{"formula": "Y2TaMoCSi2", "sg": "Cm", "xc": "DFT-r2SCAN", "calculated bandgap energy [eV]": 0.00}
{"formula": "La2Pd3CuGa4", "sg": "P-4m2", "case": "-1.6% uniaxial strain along [100]", "xc": "DFT-r2SCAN", "calculated bandgap energy [eV]": 0.00}
{"formula": "Ag3In", "sg": "I4/mmm, no. 139", "case": "+0.8% [001] uniaxial strain", "xc": "DFT-PBEsol", "calculated bandgap energy [eV]": 0.00}
{"formula": "SnBiSe3", "sg": "R-3, no. 148", "xc": "optPBE-vdW", "calculated bandgap energy [eV]": 0.00}
{"formula": "ordered Ga0.5Al0.5As0.5Sb0.5", "sg": "Pmc21, no. 26", "xc": "DFT-r2SCAN", "calculated bandgap energy [eV]": 0.52}
{"formula": "TiV2SnS8", "sg": "P2/m, no. 10", "xc": "HISS", "calculated bandgap energy [eV]": 0.00}
{"formula": "Ag2SiO3 (silver metasilicate)", "sg": "P212121, no. 19", "case": "ε = +1.6% along [010], all other strain components zero", "xc": "DFT-HSE06", "calculated bandgap energy [eV]": 2.09}
{"formula": "CaLi4P2", "sg": "R-3m, no. 166", "xc": "DFT-r2SCAN", "calculated bandgap energy [eV]": 1.46}
{"formula": "LaYTa2O8", "sg": "P2, no. 3", "case": "+3.6% [010]/[001] shear strain", "xc": "mBEEF", "calculated bandgap energy [eV]": 4.44}
{"formula": "YGaSnSi", "sg": "P4/mmm", "case": "+1% biaxial strain in the (110) plane", "xc": "HISS", "calculated bandgap energy [eV]": 0.00}
{"formula": "PbCdSe2", "sg": "Pmmn, no. 59", "case": "at the lattice parameters of PbZnSe2", "xc": "DFT-HSE06", "calculated bandgap energy [eV]": 0.59}
{"formula": "ZnHgSSe", "sg": "P3m1", "case": "-4.5% biaxial strain in the (10-10) plane", "xc": "evGW0@r2SCAN", "calculated bandgap energy [eV]": 1.15}
{"formula": "InSnBi", "sg": "P-43m", "xc": "DFT-HSE06", "calculated bandgap energy [eV]": 0.00}
{"formula": "CaLi2Ga", "sg": "Fm-3m, no. 225", "xc": "DFT-HSE06", "calculated bandgap energy [eV]": 0.00}
{"formula": "ordered Ga1.25Al0.75NSb", "sg": "R3m, no. 160", "xc": "DFT-r2SCAN", "calculated bandgap energy [eV]": 0.00}
{"formula": "Sr2Ti2Sb2OF2", "sg": "I4/mmm, no. 139", "xc": "LDA+SOC", "calculated bandgap energy [eV]": 0.00}
{"formula": "K2UO4", "sg": "I4/mmm", "case": "+1% biaxial strain in the (100) plane", "xc": "AK13", "calculated bandgap energy [eV]": 2.01}
{"formula": "Ti3V3Ir2", "sg": "R32", "xc": "DFT-PBEsol", "calculated bandgap energy [eV]": 0.00}
{"formula": "HgCuO", "sg": "P21/m, no. 11", "xc": "DFT-HSE06", "calculated bandgap energy [eV]": 0.83}
{"formula": "Fe2MnNi5", "sg": "Pmmm, no. 47", "xc": "DFT-PBEsol", "calculated bandgap energy [eV]": 0.00}
{"formula": "rutile stannic oxide", "case": "biaxial ε∥ = +1.5%, (100) plane", "experiment": "SnO2 (P42/mnm): band gap 3.5 eV (n-type electrode)", "xc": "B3LYP", "calculated bandgap energy [eV]": 3.00}
{"formula": "Rn", "sg": "Fm-3m, no. 225", "xc": "HSE06+D3", "calculated bandgap energy [eV]": 6.07}
{"formula": "D03 triiron aluminide", "case": "biaxial ε∥ = -2%, (111) plane", "experiment": "unstrained Fe3Al (Fm-3m): band gap 0 eV (metallic, no gap)", "xc": "PBEsol+SOC", "calculated bandgap energy [eV]": 0.00}
{"formula": "Cs2RbKCd4P4", "sg": "C2/m", "case": "+1% biaxial strain in the (010) plane", "xc": "DFT-HSE06", "calculated bandgap energy [eV]": 0.94}